Calculated properties

We ran r2SCAN on Ba2ZrTiO6 in P4/mmm and found that its effective mass of electrons is 0.68 m0.

We ran optB88-vdW on ordered Mo₀.₇₅W₀.₂₅S₂ in Imm2 (remark: doubtful) and found that its effective mass of electrons is 0.64 m0.

We ran r2SCAN on ordered YGaAl₀.₅In₀.₅N₃ in P1 and found that its effective mass of electrons is 0.36 m0.

When a sheet of BiSbS3 is calculated with r2SCAN, the effective mass of electrons is 0.21 m0.

When ordered In₀.₂Ga₀.₈P in I4̄ (on the lattice of InGa4As5) is calculated with PBE, the effective mass of electrons is 0.05 m0.

When Bi₂Ba₂O₅ in P2₁/c is calculated with PBE, the effective mass of electrons is 0.67 m0.

When Ge2SbBiS5 in P3m1 is calculated with r²SCAN+rVV10, the effective mass of electrons is 0.26 m0.

We ran PBEsol on HfTiGe2O8 in Pm (remark: doubtful) and found that its effective mass of electrons is 4.83 m0.

We ran GLLB-SC on ordered In₀.₅Ga₀.₅N in Cm (-0.8% uniaxial strain along [100]) and found that its effective mass of electrons is 0.09 m0.

When WSnO₅ in Pmn2₁ is calculated with LDA, the effective mass of electrons is 0.58 m0.

When GeHf₅N₈ in I4̄ is calculated with PBE, the effective mass of electrons is 0.68 m0.

When ZrO₂ in Pca2₁ (-0.5% biaxial strain in the (001) plane) is calculated with PBE (remark: doubtful), the effective mass of electrons is 2.09 m0.

When CuAgIn₂Cl₈ in P4̄ is calculated with PW91, the effective mass of electrons is 0.74 m0.

We ran PBE on Rb4ZrSe4 in P-43m (remark: doubtful) and found that its effective mass of electrons is 0.46 m0.

We ran r2SCAN on Zn₅Mg₂O₇ in R3m and found that its effective mass of electrons is 0.26 m0.

We ran PBEsol on ordered Sn₁.₅Ge₀.₅SiN₄ in Imm2 and found that its effective mass of electrons is 0.19 m0.